Calculated properties

DFT (r2SCAN) predicts that the La-Mg-Rh compound LaMgRh2 in P4/mmm has a bare conduction-electron plasma energy E_p of 4.68 eV, a minimum Drude plasma frequency over polarization directions of 3.34 eV, a position of the lowest plasmon resonance of 12.36 eV, a total solar absorptance of an opaque surface of 46 %, a visible light transmittance of a 10 nm film of 20 % and a width of the hyperbolic region of 0.16 eV.

DFT (r2SCAN) gives yttrium copper selenide (YCu3Se3) in R-3 an electron band mass of 0.86 m_e.

DFT (r2SCAN) gives cesium plutonium tantalum oxide (Cs2PuTa3O12) in R-3m a net magnetic moment μ of 0.00 Bohr magnetons per atom.

DFT (r2SCAN) gives the La-Co-Sn compound La2Co2Sn in C2/c a minimum Co–Co interatomic distance of 2.22 Å, a minimum cobalt–tin bond distance d_min of 2.77 Å and a minimum lanthanum–cobalt bond distance d_min of 3.03 Å.